DFT results

Crystal & System & Functional & Remark & Result \\
\hline
interstitial H near the Ge(111)/GeO2 interface & 1.2 Å into the amorphous GeO2 from interface 1, bonded to 1 O at charge +1, bonded to 1 O at charge -1 & HSE & one site in one model; a metastable level; the H stays a proton, with its electrons on the stack's own atoms; this method missed its lab check & E_t − E_v (+1/0), Ge 0.67 eV; depth of the (+1/0) transition level below the Ge conduction band edge 0.00 eV; ε(+1/0) − E_VBM, a-GeO2 4.00 eV; conduction band minimum of amorphous GeO2 minus the (+1/0) charge transition level 1.19 eV; E_t − E_v (0/-1), Ge 0.44 eV; depth of the (0/-1) transition level below the Ge conduction band edge 0.23 eV \\
interstitial O near the Ge(001)/HfO2 interface & 1.1 Å into the Ge from interface 1, the upper (001) face of Ge against HfO2, bonded to 2 Ge at charge +2, bonded to 1 Ge + 1 Hf at charge -2 & r²SCAN & one site in one model; includes a wider rearrangement of the stack; not converged with the cell's size; the same calculation in HSE06 missed its lab check & E_t − E_v (+2/0), Ge 0.13 eV \\
interstitial H near the Ge(001)/SiO2 interface & 0.4 Å into the amorphous SiO2 from interface 2, bonded to 1 O at charge +1, bonded to 1 O at charge -1 & HSE & one site in one model; a metastable level; includes a wider rearrangement of the stack; its rebonding leaves an atom further out short of a bond; the H stays a proton, with its electrons on the stack's own atoms; its depth differs with its charge; this method missed its lab check & E_t − E_v (0/-1), Ge 0.08 eV; depth of the (0/-1) transition level below the Ge conduction band edge 0.58 eV; ε(0/-1) − E_VBM, a-SiO2 3.84 eV; conduction band minimum of amorphous SiO2 minus the (0/-1) charge transition level 3.63 eV \\